DFT results

Crystal & Space group & Case & Functional & HSE06 band gap of the band structure used [eV] \\
\hline
Bi3Li3PbTe7 & No. 146 & temperature: 600, bands: hse06, carriers: electrons, doping: 19 & r2SCAN's bands fitted to HSE06's (without spin-orbit coupling) & 1.42 \\
Au3Bi4Y3 & No. 220 & temperature: 300, bands: hse06, carriers: holes, doping: 19 & r2SCAN's bands fitted to HSE06's (without spin-orbit coupling) & 0.74 \\
Cs2NaNi3RhTe6 & R-3m & temperature: 300, bands: hse06, carriers: holes, doping: 19 & r2SCAN's bands fitted to HSE06's (without spin-orbit coupling) & 1.05 \\